Computed values

At the r²SCAN level, the heterostructure of two (110)-oriented body-centered cubic molybdenum leads separated by 6 atomic planes of (001)-oriented TiN in the rock-salt structure (films in order from the bottom, supercell of 7/5/7 surface cells, strained ≤ 2.6% to match, close-packed rows of each film at 9° then 9° to those of the film below) (remark: an idealized interface) shows a net sheet charge density of the lower Mo (Bader partitioning) of 1.0 e/nm², a net sheet charge density of the TiN (Bader partitioning) of -2.0 e/nm² and a Q_Bader/A of the upper Mo of 1.0 e/nm².